single Mo atom on unsupported 1H-phase WSe2 monolayer with one W atom removed, relaxed adsorption geometry, approach from above
functional: r2SCAN+rVV10
remark: this method missed its lab check
z − z_mid, with z_mid the mid-plane of the sheet: 2.42 angstrom

hydroxylated α-Al2O3(0001) (15.3 bridging OH/nm²), O atom (bonded to Mo; accepting an H bond from O) of intact adsorbed MoOCl4, at a coverage of 0.73/nm²
functional: PBEsol ΔSCF on r2SCAN+rVV10 geometries
remark: its lab check passed, but had no case like this; a bond of the surface opens; less sure, as electrons probably drifted into a level that the hole pulls down
binding energy Eb of the oxygen 1s level with respect to the vacuum level of the surface without adsorbates (calibrated to one measured line): 535.71 eV
ΔBE(O 1s) vs. the substrate peak: 1.37 eV